DFT (r2SCAN) gives TaCo2B2 in C2/m a crystal density of 10.96 g cm⁻³, an energy above the lowest-energy combination of other phases of 107 meV per atom, a cohesive energy Ec of 6.35 eV per atom and a D(EF) of 0.37 per eV per atom.

DFT (r2SCAN) gives MoFe₂ Laves phase a crystal density of 8.81 g cm⁻³, an energy above the lowest-energy combination of other phases of 141 meV per atom, a cohesive energy Ec of 4.85 eV per atom and a D(EF) of 0.70 per eV per atom.

DFT (r2SCAN) gives Ca₆N₃H₂Br in P3̄m1 a crystal density of 2.90 g cm⁻³, an energy above the lowest-energy combination of other phases of 6 meV per atom and a cohesive energy Ec of 3.91 eV per atom.

DFT (r2SCAN) gives Ti₃C₂ MXene in P6₃/mmc a crystal density of 4.53 g cm⁻³, an energy above the lowest-energy combination of other phases of 89 meV per atom, a cohesive energy Ec of 6.67 eV per atom and a D(EF) of 0.27 per eV per atom.

DFT (r2SCAN) predicts that Ti3Si2 in P4/mbm has a crystal density of 4.38 g cm⁻³, an energy above the lowest-energy combination of other phases of 13 meV per atom, a cohesive energy Ec of 5.47 eV per atom and a D(EF) of 0.75 per eV per atom.

DFT (r2SCAN) predicts that thortveitite-type scandium pyrogermanate has a crystal density of 4.20 g cm⁻³, an energy above the lowest-energy combination of other phases of 11 meV per atom and a cohesive energy Ec of 6.01 eV per atom.

DFT (r2SCAN) predicts that TiNbB₂ in Amm2 has a crystal density of 6.13 g cm⁻³, an energy above the lowest-energy combination of other phases of -1 meV per atom, a cohesive energy Ec of 6.75 eV per atom and a D(EF) of 0.40 per eV per atom.

DFT (r2SCAN) gives DyFe₂Al in P3̄m1 a crystal density of 7.50 g cm⁻³, an energy above the lowest-energy combination of other phases of 62 meV per atom and a D(EF) of 0.54 per eV per atom.

r²SCAN+U gives beta-BiFeO3 in Pnma a crystal density of 8.64 g cm⁻³ and an energy above the lowest-energy combination of other phases of 23 meV per atom. When BiFeO3 (phase not stated) is measured, the density is 8.38 g/cm³ (ceramic, X-ray density, nominal composition, minor impurity phases present, X-ray diffraction).

DFT (r2SCAN) predicts that NaFe₄B₄ in P4₂/n has a crystal density of 5.17 g cm⁻³, an energy above the lowest-energy combination of other phases of 181 meV per atom, a cohesive energy Ec of 5.00 eV per atom and a D(EF) of 0.56 per eV per atom.

DFT (r2SCAN) predicts that Ni₂PbSi in Pbcm has a crystal density of 9.59 g cm⁻³, an energy above the lowest-energy combination of other phases of 243 meV per atom, a cohesive energy Ec of 4.35 eV per atom and a D(EF) of 0.51 per eV per atom.

DFT (r2SCAN) predicts that Zr₂Ni₃ in Fdd2 has a crystal density of 7.92 g cm⁻³, an energy above the lowest-energy combination of other phases of 54 meV per atom, a cohesive energy Ec of 5.46 eV per atom and a D(EF) of 0.657 per eV per atom. In the lab, Zr2Ni3 (amorphous) shows a density of 7.81 g/cm³.

DFT (r2SCAN) predicts that Ag₆SiF₁₂ in R3̄ has a crystal density of 5.49 g cm⁻³, an energy above the lowest-energy combination of other phases of 9 meV per atom, a cohesive energy Ec of 3.51 eV per atom and a D(EF) of 0.40 per eV per atom.

DFT (r2SCAN) predicts that Ni₄Ir in I4/m has a crystal density of 12.43 g cm⁻³, an energy above the lowest-energy combination of other phases of 13 meV per atom, a cohesive energy Ec of 5.14 eV per atom and a D(EF) of 1.25 per eV per atom.

r²SCAN+U predicts that MgMnF₆ in R3̄ has a crystal density of 3.43 g cm⁻³ and an energy above the lowest-energy combination of other phases of -85 meV per atom. In experiments on it, the density is 3.39 g/cm³ (LiSbF6 type, X-ray density).

r²SCAN+rVV10 predicts that MgHgSn₂P₄ in I4̄ has a crystal density of 4.88 g cm⁻³, an energy above the lowest-energy combination of other phases of 43 meV per atom and a cohesive energy Ec of 3.16 eV per atom.

DFT (r2SCAN) gives ZrVMo in Imma a crystal density of 7.59 g cm⁻³, an energy above the lowest-energy combination of other phases of -8 meV per atom, a cohesive energy Ec of 5.43 eV per atom and a D(EF) of 0.96 per eV per atom.

DFT (r2SCAN) gives lithium scandate in R3̄m a crystal density of 3.44 g cm⁻³, an energy above the lowest-energy combination of other phases of 44 meV per atom and a cohesive energy Ec of 6.03 eV per atom.

DFT (r2SCAN) gives Fe5Pt3 in Cmmm a crystal density of 13.22 g cm⁻³, an energy above the lowest-energy combination of other phases of 32 meV per atom, a cohesive energy Ec of 5.29 eV per atom and a D(EF) of 0.55 per eV per atom.

DFT (r2SCAN) predicts that ruthenium diselenide in Pa3̄ has a crystal density of 8.08 g cm⁻³, an energy above the lowest-energy combination of other phases of -186 meV per atom and a cohesive energy Ec of 4.31 eV per atom. When it is measured, the density is 8.25 g/cm³ (pyrite) and the cohesive energy is 4.59 eV per atom (heats of formation).

DFT (r2SCAN) predicts that Dy2PdGe in P21/m has a crystal density of 9.21 g cm⁻³, an energy above the lowest-energy combination of other phases of 16 meV per atom and a D(EF) of 0.20 per eV per atom.

DFT (r2SCAN) gives NbVCo in Amm2 a crystal density of 8.06 g cm⁻³, an energy above the lowest-energy combination of other phases of 21 meV per atom, a cohesive energy Ec of 5.39 eV per atom and a D(EF) of 0.86 per eV per atom.

r²SCAN+rVV10 gives sodium telluride in Fm3̄m a crystal density of 3.04 g cm⁻³, an energy above the lowest-energy combination of other phases of -202 meV per atom and a cohesive energy Ec of 2.69 eV per atom. In the lab, Na2Te (Fm-3m) shows a density of 2.93 g/cm³ (fluorite, X-ray) and a cohesive energy of 2.52 eV per atom (heats of formation).

DFT (r2SCAN) predicts that La3YMn4Si4 in P4mm has a crystal density of 5.39 g cm⁻³, an energy above the lowest-energy combination of other phases of 10 meV per atom, a cohesive energy Ec of 4.57 eV per atom and a D(EF) of 0.27 per eV per atom.

DFT (r2SCAN) gives ZrGe₂O₆ in P4₂/mnm a crystal density of 5.85 g cm⁻³, an energy above the lowest-energy combination of other phases of 124 meV per atom and a cohesive energy Ec of 5.74 eV per atom.

r²SCAN+rVV10 gives magnesium hexafluorostannate in R3̄ a crystal density of 4.21 g cm⁻³, an energy above the lowest-energy combination of other phases of -87 meV per atom and a cohesive energy Ec of 4.54 eV per atom.

DFT (r2SCAN) gives potassium hydride in Fm3̄m a crystal density of 1.47 g cm⁻³, an energy above the lowest-energy combination of other phases of -90 meV per atom and a cohesive energy Ec of 1.88 eV per atom. When KH (Fm-3m) is measured, the density is 1.43 g/cm³ (B1) and the cohesive energy is 1.89 eV per atom.

DFT (r2SCAN) gives La₃As₂S in Immm a crystal density of 5.83 g cm⁻³, an energy above the lowest-energy combination of other phases of -4 meV per atom and a D(EF) of 0.30 per eV per atom.

r²SCAN+rVV10 gives Cs2SiO2S in C2/m a crystal density of 3.84 g cm⁻³, an energy above the lowest-energy combination of other phases of 73 meV per atom and a cohesive energy Ec of 4.68 eV per atom.

DFT (r2SCAN) gives K₂NaAlO₃ in Cmme a crystal density of 2.75 g cm⁻³, an energy above the lowest-energy combination of other phases of -10 meV per atom and a cohesive energy Ec of 4.34 eV per atom.

DFT (r2SCAN) gives chalcopyrite lithium indium selenide in I4̄2d a crystal density of 4.41 g cm⁻³, an energy above the lowest-energy combination of other phases of -72 meV per atom and a cohesive energy Ec of 3.31 eV per atom. Experiment gives LiInSe2 (orthorhombic, Pna21) a density of 4.47 g/cm³.

DFT (r2SCAN) predicts that Ta₃Fe₇NiPt in P3m1 has a crystal density of 12.55 g cm⁻³, an energy above the lowest-energy combination of other phases of 55 meV per atom, a cohesive energy Ec of 5.71 eV per atom and a D(EF) of 1.03 per eV per atom.